First-principles data

Ag2In2TeSe3 in C2 | PBEsol | average volume per atom: 28.6 A^3/atom